low-density amorphous InGaZnO4 (mass density 5.24 g/cm³) containing an H_i defect, mean of the samples by HSE06 (relaxed in HSE06) + transition-state theory with r2SCAN prefactors (remark: a learned potential made the glass; the activation energy is too high, to judge by measurements) => log10 of the defect diffusivity in cm²/s, charge +1, 100 °C -17.6, log10 of the defect diffusivity in cm²/s, charge +1, 200 °C -14.3, log10 of the defect diffusivity in cm²/s, charge +1, 300 °C -12.2, log10 of the defect diffusivity in cm²/s, charge +1, 400 °C -10.7